* Ti₃Mo₂ (R3̄m), (0001)-oriented surface, thickness t = 4.6 Å: N12 work function Φ 3.36 eV
* TiPo (P6₃/mmc), antimony on the polonium site, sublattice concentration 1/18: SOGGA (remark: doubtful: it includes the strain energy of another functional's geometry) substitutional energy 0.19 eV
* LuPdPb (P6̄2m): DFT-PBEsol ΔH_f -0.69 eV per atom
* SbTeCl (P3m1), sheet, 2 layers: LDA+SOC (remark: doubtful) electron affinity 6.51 eV